Calculated properties

compound; symmetry; functional; result
Nb2NpO8; C2/m, #12; HSE06; calculated least direct gap 3.66 eV
C22H13BrO3; P-1; HSE06; "calculated least direct gap 2.46 eV; calculated band gap with spin-orbit coupling 2.45 eV"
Al2N4Sr3; Pnna, #52; HSE06; "calculated least direct gap 3.08 eV; calculated band gap with spin-orbit coupling 3.01 eV"
Na3NpF7; Cm; HSE06; calculated least direct gap 4.22 eV
BaH6N3Rb; C2/c, #15; r²SCAN; calculated least direct gap 2.69 eV
Ag2Ca3F8; P2/m, #10; HSE06; "calculated least direct gap 4.20 eV; calculated band gap with spin-orbit coupling 4.00 eV"
Al6C3N2; R-3m, #166; HSE06; "calculated least direct gap 1.27 eV; calculated band gap with spin-orbit coupling 0.39 eV; calculated least direct gap with spin-orbit coupling 1.27 eV"
C12H12NaO12Y; C2221, #20; r2SCAN+rVV10; calculated least direct gap 3.04 eV